Computed values

Q: What does BEEF-vdW, on RPBE's structures give for the (110) surface of Fe3Ru (space group Fm-3m) (slab: large)?
A: The energy of adsorption E_ad of nitrogen at the BEEF-vdW level is -1.01 eV, the energy of adsorption E_ad of oxygen at the BEEF-vdW level is -0.82 eV and the E_ads(N) − E_ads(O) (BEEF-vdW) is -0.19 eV.

Task: estimate the BEEF-vdW, on RPBE's structures result for a (211) slab of Ni30OsSi9 (space group I4/m, No. 87).
Answer: energy of adsorption E_ad of nitrogen at the BEEF-vdW level -0.56 eV, energy of adsorption E_ad of oxygen at the BEEF-vdW level -0.26 eV and E_ads(N) − E_ads(O) (BEEF-vdW) -0.29 eV

Task: estimate the BEEF-vdW, on RPBE's structures result for the (110) surface of Li2NiGe (space group F-43m) (slab: large).
Answer: energy of adsorption E_ad of nitrogen at the BEEF-vdW level -0.10 eV

Q: What does BEEF-vdW, on RPBE's structures give for a (0001) slab of Mg6Zr2C (space group P-3m1, No. 164)?
A: The energy of adsorption E_ad of nitrogen at the BEEF-vdW level is -0.71 eV.